Computed values

- OsTeS (space group P2<sub>1</sub>3): r2SCAN+rVV10 calculated density 10.56 g/cm³, formation energy ΔE<sub>cp</sub> relative to the most competing phases 84 meV per atom, E<sub>coh</sub> 4.98 eV per atom
- NaPb<sub>8</sub>Sn<sub>18</sub>HTe<sub>27</sub> (space group Cm), NSP calculation: r²SCAN calculated density 6.60 g/cm³, E<sub>coh</sub> 2.99 eV per atom
- HfTi<sub>2</sub>Al (space group I4/mmm): r²SCAN calculated density 6.97 g/cm³, formation energy ΔE<sub>cp</sub> relative to the most competing phases 60 meV per atom, E<sub>coh</sub> 5.05 eV per atom, DOS at the Fermi level 1.07 per eV per atom
- Ti<sub>3</sub>Pd<sub>5</sub>In (space group P4/nmm): r²SCAN calculated density 9.15 g/cm³, formation energy ΔE<sub>cp</sub> relative to the most competing phases 14 meV per atom, E<sub>coh</sub> 4.71 eV per atom, DOS at the Fermi level 0.79 per eV per atom
- LuV6S8 (space group P-3m1): r²SCAN calculated density 4.70 g/cm³, formation energy ΔE<sub>cp</sub> relative to the most competing phases 34 meV per atom, E<sub>coh</sub> 5.18 eV per atom
- HfTi2O6 (space group C2/m): r²SCAN calculated density 5.54 g/cm³, formation energy ΔE<sub>cp</sub> relative to the most competing phases 46 meV per atom, E<sub>coh</sub> 7.08 eV per atom
- Cu<sub>2</sub>CdSiSe<sub>2</sub>S<sub>2</sub> (space group C2): r2SCAN+rVV10 calculated density 4.98 g/cm³, formation energy ΔE<sub>cp</sub> relative to the most competing phases 12 meV per atom, E<sub>coh</sub> 3.79 eV per atom
- Y<sub>4</sub>CoAu<sub>3</sub>Pb<sub>4</sub> (space group P-43m): PBEsol calculated density 10.28 g/cm³, formation energy ΔE<sub>cp</sub> relative to the most competing phases 53 meV per atom, DOS at the Fermi level 0.55 per eV per atom
- YCo<sub>3</sub>O<sub>6</sub> (space group C2/m): r²SCAN calculated density 5.60 g/cm³, formation energy ΔE<sub>cp</sub> relative to the most competing phases 5 meV per atom, E<sub>coh</sub> 5.50 eV per atom
- MoGa6Al7Sb6As7P (space group R3): r2SCAN+rVV10 calculated density 4.67 g/cm³, E<sub>coh</sub> 3.54 eV per atom, DOS at the Fermi level 0.101 per eV per atom
- Sc12Hf11WN24 (space group P-3m1): r²SCAN calculated density 9.19 g/cm³, formation energy ΔE<sub>cp</sub> relative to the most competing phases 26 meV per atom, E<sub>coh</sub> 7.06 eV per atom, DOS at the Fermi level 0.20 per eV per atom
- Mo<sub>8</sub>Si<sub>15</sub>Sb (space group P4mm): r²SCAN calculated density 6.59 g/cm³, formation energy ΔE<sub>cp</sub> relative to the most competing phases 75 meV per atom, E<sub>coh</sub> 5.27 eV per atom, DOS at the Fermi level 0.14 per eV per atom
- CaY<sub>2</sub>O<sub>4</sub> (space group Cmcm): PBEsol calculated density 4.83 g/cm³, formation energy ΔE<sub>cp</sub> relative to the most competing phases 72 meV per atom
- AgCd2InS4 (space group Cm): r2SCAN+rVV10 calculated density 4.85 g/cm³, formation energy ΔE<sub>cp</sub> relative to the most competing phases 27 meV per atom, E<sub>coh</sub> 3.24 eV per atom
- Nb2GeC MAX phase (space group P63/mmc): r2SCAN+rVV10 calculated density 7.88 g/cm³, formation energy ΔE<sub>cp</sub> relative to the most competing phases -6 meV per atom, E<sub>coh</sub> 6.95 eV per atom, DOS at the Fermi level 0.32 per eV per atom; vs observed: density 7.7 g/cm³ (theoretical density from lattice parameters)
- Ge40Sb7 (space group P31m): r2SCAN+rVV10 calculated density 5.50 g/cm³, formation energy ΔE<sub>cp</sub> relative to the most competing phases 65 meV per atom, E<sub>coh</sub> 3.81 eV per atom, DOS at the Fermi level 0.15 per eV per atom
- Hf<sub>3</sub>W<sub>2</sub>NiCu<sub>3</sub> (space group I4mm): r²SCAN calculated density 13.71 g/cm³, formation energy ΔE<sub>cp</sub> relative to the most competing phases 67 meV per atom, E<sub>coh</sub> 5.91 eV per atom, DOS at the Fermi level 0.42 per eV per atom
- Cs<sub>2</sub>Ni<sub>33</sub>Ge<sub>15</sub> (space group P-3m1): r2SCAN+rVV10 calculated density 8.25 g/cm³, formation energy ΔE<sub>cp</sub> relative to the most competing phases 34 meV per atom, E<sub>coh</sub> 4.73 eV per atom, DOS at the Fermi level 0.50 per eV per atom
- Y6Cu23 (space group Fm-3m): r²SCAN calculated density 7.55 g/cm³, formation energy ΔE<sub>cp</sub> relative to the most competing phases 24 meV per atom, E<sub>coh</sub> 4.12 eV per atom, DOS at the Fermi level 0.56 per eV per atom
- CuAu<sub>8</sub>In<sub>7</sub>Se<sub>16</sub> (space group P2): r²SCAN calculated density 6.81 g/cm³, formation energy ΔE<sub>cp</sub> relative to the most competing phases 52 meV per atom, E<sub>coh</sub> 3.16 eV per atom
- Lu2W3O12 (space group R-3c): r²SCAN calculated density 5.07 g/cm³, formation energy ΔE<sub>cp</sub> relative to the most competing phases -5 meV per atom, E<sub>coh</sub> 6.75 eV per atom
- Mo<sub>2</sub>TcGe<sub>3</sub>Si<sub>3</sub> (space group Pnma): r²SCAN calculated density 7.43 g/cm³, formation energy ΔE<sub>cp</sub> relative to the most competing phases 33 meV per atom, E<sub>coh</sub> 5.10 eV per atom, DOS at the Fermi level 0.19 per eV per atom
- NaY2OF5 (space group I-4m2): r²SCAN calculated density 4.40 g/cm³, formation energy ΔE<sub>cp</sub> relative to the most competing phases 35 meV per atom, E<sub>coh</sub> 5.88 eV per atom
- NbRe2N2 (space group P63/mmc): r²SCAN calculated density 14.65 g/cm³, E<sub>coh</sub> 6.77 eV per atom, DOS at the Fermi level 0.221 per eV per atom
- Th<sub>2</sub>ZrO<sub>6</sub> (space group Immm): r²SCAN calculated density 8.96 g/cm³, formation energy ΔE<sub>cp</sub> relative to the most competing phases 91 meV per atom, E<sub>coh</sub> 7.80 eV per atom
- MgBeF<sub>4</sub> (space group Cmcm): r²SCAN calculated density 2.87 g/cm³, formation energy ΔE<sub>cp</sub> relative to the most competing phases 35 meV per atom, E<sub>coh</sub> 5.14 eV per atom
- GdAl<sub>35</sub>N<sub>36</sub> (space group P3m1): r²SCAN calculated density 3.49 g/cm³, formation energy ΔE<sub>cp</sub> relative to the most competing phases 34 meV per atom, E<sub>coh</sub> 5.80 eV per atom
- Hf<sub>2</sub>GeN<sub>4</sub> (space group Fd-3m): PBEsol calculated density 9.55 g/cm³, formation energy ΔE<sub>cp</sub> relative to the most competing phases 115 meV per atom, DOS at the Fermi level 0.13 per eV per atom
- B2 NiSi (space group Pm-3m): r²SCAN calculated density 6.57 g/cm³, formation energy ΔE<sub>cp</sub> relative to the most competing phases 240 meV per atom, E<sub>coh</sub> 4.88 eV per atom, DOS at the Fermi level 0.21 per eV per atom; vs observed: NiSi (Pnma): density 5.927 g/cm³ (X-ray)
- Ag<sub>2</sub>CuAsS<sub>4</sub> (space group I-4): r²SCAN calculated density 4.77 g/cm³, formation energy ΔE<sub>cp</sub> relative to the most competing phases 13 meV per atom, E<sub>coh</sub> 3.23 eV per atom
- Na<sub>6</sub>Nb<sub>5</sub>MoOF<sub>35</sub> (space group P1): optB86b-vdW calculated density 3.30 g/cm³, formation energy ΔE<sub>cp</sub> relative to the most competing phases 32 meV per atom
- LaCu<sub>16</sub>Ga<sub>8</sub>Al<sub>7</sub>Te<sub>32</sub> (space group P-4): HSEsol calculated density 5.70 g/cm³, formation energy ΔE<sub>cp</sub> relative to the most competing phases 30 meV per atom